First-principles data

## RuCoAs (P4/nmm, tetragonal)
DFT (LDA) results
DOS within ~0.2 eV of E_F: 1.392 states/eV per atom
electron spin polarization in an energy window around E_F: -5.63 %
maximum local spin moment: 0.360 μB

## YIr2Si2 (I4/mmm, tetragonal), at 3 GPa
WC results
DOS within ~0.2 eV of E_F: 0.336 states/eV per atom

## LaPd2As2 (I4/mmm), +4.5% biaxial strain in the (001) plane, other dimensions held
TPSS results
DOS within ~0.2 eV of E_F: 0.360 states/eV per atom

## ordered Sn0.625Ge0.375 (Cm, monoclinic), 62% unlike-species pairs, Cm ordering
DFT (r2SCAN) results
DOS within ~0.2 eV of E_F: 0.041 states/eV per atom
ΔE relative to the Cm ordered structure (75% unlike pairs): 0.667 meV atom⁻¹

## LiWO3 (R-3c, rhombohedral), in the LiOsO3 lattice
r2SCAN+D3(BJ) results
DOS within ~0.2 eV of E_F: 0.300 states/eV per atom

## Au2O2Se (I4/mmm, tetragonal), in the Bi2O2Se lattice
DFT (LDA) results
remark: doubtful
DOS within ~0.2 eV of E_F: 0.652 states/eV per atom

## LaB6 (Pm-3m), at 4 GPa
WC results
DOS within ~0.2 eV of E_F: 0.126 states/eV per atom

## TaNb2C3 (P-6m2, hexagonal)
DFT (PBE) results
DOS within ~0.2 eV of E_F: 0.807 states/eV per atom